DFT results

compound & symmetry & system & method & remark & net spin magnetization integrated over the cell [μB] & largest atomic spin magnetic moment [μB] \\
\hline
tetragonal RaHN & I4mm & neutral missing Ra atom, 24-atom cell & DFT (PBEsol) & doubtful: the moment doesn't fit the electron count, so bands are partly filled on this k-mesh & 1.852 & 0.235 \\